First-principles data

FrSb3F10 (space group #12)
functional: r²SCAN+rVV10
net moment: 0.0 μB/atom

In2WO4 (space group #227)
functional: DFT (PBE)
net moment: 0.0 μB/atom

Na2LaTiO4 (space group P2/c)
functional: r2SCAN meta-GGA
net moment: 0.0 μB/atom

MoF3 (molybdenum(III) fluoride) (space group #204)
functional: r2SCAN meta-GGA
net moment: 0.0 μB/atom

CrSeO4 (space group #6)
functional: r2SCAN meta-GGA
net moment: 0.0 μB/atom

AcI3 (actinium triiodide) (space group #176)
functional: r²SCAN+rVV10
net moment: 0.0 μB/atom

BiSb3O4Br4 (space group #38)
functional: r²SCAN+D4
net moment: 0.0 μB/atom

UOs2BeSi (space group #129)
functional: r2SCAN meta-GGA
net moment: 0.4 μB/atom

CoZnAs (space group P4/nmm)
functional: r2SCAN meta-GGA
remark: the magnetic order is undecided
net moment: 0.0 μB/atom

Ni6Se5F (space group #35)
functional: r²SCAN+rVV10
net moment: 0.0 μB/atom

LiCuO2 (space group #12)
functional: DFT (PBE)
net moment: 0.0 μB/atom

LiCo2Se2 (space group #164)
functional: r2SCAN meta-GGA
net moment: 0.0 μB/atom

Ta2Fe3Co3 (space group P-4m2)
functional: r2SCAN meta-GGA
net moment: 1.6 μB/atom

AlSbI6 (space group C2/c)
functional: r²SCAN+rVV10
net moment: 0.0 μB/atom

Fe5Co8Si3 (space group #221)
functional: r2SCAN meta-GGA
net moment: 1.7 μB/atom

NaAgP2S6 (space group #1)
functional: HSE06 hybrid DFT
net moment: 0.0 μB/atom

RbOH (rubidium hydroxide) (space group #36)
functional: r2SCAN meta-GGA
net moment: 0.0 μB/atom

RbNbO3 (space group R3m)
functional: r²SCAN+rVV10
net moment: 0.0 μB/atom

K2OsCl4F2 (space group #139)
functional: r²SCAN+rVV10
net moment: 0.0 μB/atom

CeCuNSe (space group #129)
functional: r²SCAN+rVV10
net moment: 0.0 μB/atom

Rb2Ni3Se4 (space group #194)
functional: DFT (PBE)
net moment: 0.0 μB/atom

Cs2TeI6 (cesium hexaiodotellurate) (space group #164)
functional: r²SCAN+rVV10
net moment: 0.0 μB/atom

B2 NiZn
functional: r2SCAN meta-GGA
net moment: 0.1 μB/atom

Sr2LuTaO6 (space group I4/m)
functional: r²SCANh
net moment: 0.0 μB/atom

orthoferrite samarium ferrite (space group #62)
functional: r2SCAN meta-GGA
remark: 4f moments left out
net moment: 0.0 μB/atom
experimental value: saturation moment per atom = 0.0082 μB (orthoferrite, in a saturating field, weak ferromagnetic moment of canted antiferromagnet)

FeReO4 (space group #109)
functional: r²SCAN+U
net moment: 0.5 μB/atom

La2Pd2Pb (space group #127)
functional: r²SCAN+rVV10
net moment: 0.0 μB/atom

MgMn3Co2Ni2 (space group #224)
functional: r2SCAN meta-GGA
net moment: 1.6 μB/atom

LiTlPdF6 (space group #148)
functional: r2SCAN meta-GGA
net moment: 0.0 μB/atom

BaSrAl8Te14 (space group #1)
functional: r²SCAN+rVV10
net moment: 0.0 μB/atom

MnF3 (space group P21/c)
functional: r²SCAN+U
net moment: 1.0 μB/atom

Na3ICl2 (space group C2/c)
functional: DFT (PBE)
net moment: 0.0 μB/atom